formula	space group	case	method	result
NiSeO₂	P1	-	r2SCAN+U shifted to the HSE06 gap	refractive index at long wavelengths 2.19; electronic permittivity 4.78; refractive index at 589 nm 2.36; birefringence at long wavelengths 0.181; birefringence at 589 nm 0.240; onset of direct absorption at 1 per μm 2.54 eV
RhYSb₂	P4/nmm	-	r2SCAN	magnetic moment 0.1 μB per atom
IrPbK₃O₆	R3̄c	Ir-193 Mossbauer data	r2SCAN	isomer shift against Ir metal (Ir) 0.62 mm/s
SnAl₄Au₃La₂	P4̄m2	-	r2SCAN	electrons per atom (filled shells, Al 3p) 2.2; band centre from the Fermi level (filled shells, Al 3p) -3.19 eV; electrons per atom (filled shells, Sn 5s) 1.2; band centre from the Fermi level (filled shells, Sn 5s) -8.13 eV; electrons per atom (filled shells, Sn 5p) 2.8; band centre from the Fermi level (filled shells, Sn 5p) -3.71 eV
InCeCl₄	C2/c	-	r2SCAN+U shifted to the HSE06 gap	onset of direct absorption at 1 per μm 4.62 eV; calculated onset above band gap 0.55 eV; onset of direct absorption at 10 per μm 6.01 eV; direct absorption at 589 nm 0.00 per μm; efficiency of an ideal solar cell 0.5 μm thick by direct absorption 0.0 %
HgPbTl₂Cl₆	R3	-	r2SCAN+rVV10	electron effective mass 0.47 electron masses
GaSc₄AsTe₂	P2/m	-	r2SCAN	shear modulus 41.8 GPa; Young's modulus 105 GPa; Poisson ratio 0.26; density 5.17 g/cm³; hydrostatic bulk modulus 71.4 GPa; universal anisotropy index 0.82
CoNiCa₂N₂	P4₂/mnm	-	r2SCAN	interband ε2 (3 eV) 6.6; interband ε2 (5 eV) 3.7
K₂GeO₂	P1̄	-	r2SCAN	distance to the next valence band 0.28 eV
S₂₄AsI₃	R3m	-	r2SCAN+rVV10	bulk over shear modulus 1.66; longitudinal sound speed 2.79 km/s; transverse sound speed 1.61 km/s; mean sound speed 1.79 km/s; Debye temperature 177 K; minimum lattice thermal conductivity 0.37 W/(m K)
PtIrNi₆	P4/mmm	-	r2SCAN	unscreened plasma energy of free electrons 6.02 eV; least unscreened plasma energy over polarisations 5.83 eV; plasmonic quality −ε1/ε2 at 633 nm 0.52; sunlight absorbed by an opaque piece 27 %; daylight through a 10 nm film 16 %; width of hyperbolic range 0.00 eV
FeMg₃₀CaO₃₂	P4/mmm	-	r2SCAN+U	electron density of states mass 1.3 m_e; effective density of conduction states at 300 K 3.8e+19 per cm³; distance to the next conduction band of its spin 0.00 eV; distance to the conduction bottom of the other spin 0.00 eV; hole density of states mass 13 m_e; effective density of valence states at 300 K 1.2e+21 per cm³
EuB₅O₇F₃	Cmc2₁	-	r2SCAN	site moments (Eu) 6.77 μB
Zn₂CuRh₃Mg₃	P6̄2m	-	r2SCAN	volume 14 Å³ per atom
CaYAl3O7	Cmm2	-	r2SCAN shifted to the HSE06 gap	refractive index at long wavelengths 1.71; electronic permittivity 2.93; refractive index at 589 nm 1.73; birefringence at long wavelengths 0.023; birefringence at 589 nm 0.024; Abbe number 55
Ca3GaAlSi2	Imm2	-	r2SCAN	resistivity times mean free path along worst axis 234 ×10⁻¹⁶ Ω m²